First-principles data

DFT-r2SCAN run on monoclinic HfO2, nearest-neighbor H_i–Al_Hf pair, overall spin moment 1 μB when the defect charge is +1, 0 μB when it is 0 (remark: the same atoms are lower as another defect; one charge would lose its carrier to a band; such values missed their lab check) finished: effective vibrational energy ħΩ of the charge +1 state along the +1/0 configuration coordinate = 23 meV, Franck–Condon shift dFC in charge state 0, from the geometry of charge state +1 = 0.95 eV, Huang–Rhys factor for lattice relaxation after the charge-state change +1 → 0, evaluated in charge state 0 = 24, effective vibrational energy ħΩ of the charge 0 state along the +1/0 configuration coordinate = 32 meV, full width at half maximum of the emission band at 0 K for electron capture at charge +1 = 0.53 eV